[r2SCAN] D022 TaPd3, point defect Cd_{Ta}, substituted fraction x = 1/9: a = 3.913 Å, cell length c = 7.974 Å, average distance from the impurity site to the 12 nearest atoms = 2.839 Å, volume change per atom = 0.552 %
[PET-OMAD-S (machine-learned potential)] LaIrSn3(100) surface (I4mm), 11.9-Å-thick slab: E_surf = 0.76 J/m²